DFT results

ordered Mg₀.₅Zn₀.₅O (space group P3m1, No. 156), (112̄0) face, d_slab = 9.8 Å
functional: SCAN
remark: doubtful: it includes the strain energy of another functional's geometry
surface energy: 1.4 J/m2

Ca₂Mg₂HfScGe₄ (space group Amm2, No. 38)
functional: PBE
remark: doubtful: it includes the strain energy of another functional's geometry
energy of mixing from CaMgHfGe2 and CaMgScGe2 in the Cmmm structure: -4.935 meV/atom

SnSi₂Ge₃ (space group I4̄m2, No. 119), (100) face, film thickness: 6.1 Å, termination: H
functional: PBE
remark: doubtful: it includes the strain energy of another functional's geometry
surface energy relative to the bulk and H2 molecules: 0.271 J/m²

GaAl₂ (space group C2/m, No. 12), (100) face, d_slab = 21.1 Å
functional: PBEsol
mean distance to the nearest neighbour: 2.828 Å
distance between the film's outermost nuclei: 18.95 Å
shortest distance between two atoms: 2.826 Å